{"compound": "Zr2PdAuGa2", "space_group": "P-6m2", "system": "1 + 1 superlattice", "method": "r2SCAN", "mean density of states in a window of roughly ±0.4 eV centred on EF [states/eV per atom]": 0.621, "VRH shear modulus G [GPa]": 57.54, "isotropic Young's modulus in the Voigt–Reuss–Hill (VRH) scheme [GPa]": 151.3, "Poisson's ratio νH in the Hill approximation": 0.315, "longitudinal sound velocity vl (polycrystalline) [km/s]": 4.658, "polycrystalline transverse sound velocity [km/s]": 2.420}
{"compound": "orthorhombic ScAlTe₃", "space_group": "Pmm2, no. 25", "system": "SL with (m, n) = (2, 2)", "method": "r2SCAN", "enthalpy of formation [eV per atom]": -0.81}
{"compound": "TaNbCo8Cu2", "space_group": "P-4m2", "system": "2 + 2 superlattice", "method": "r2SCAN", "cell volume per atom [Å^3/atom]": 12.1}
{"compound": "tetragonal MgPbP₂", "space_group": "I-42d, no. 122", "method": "HSE06", "cell volume per atom [Å^3/atom]": 26.2}